DFT results

Within anisotropic Eliashberg theory in r2SCAN, OsMo₆Ge [Pm-3] is found to have a superconducting temperature by anisotropic Eliashberg theory in r2SCAN of 14.0 K.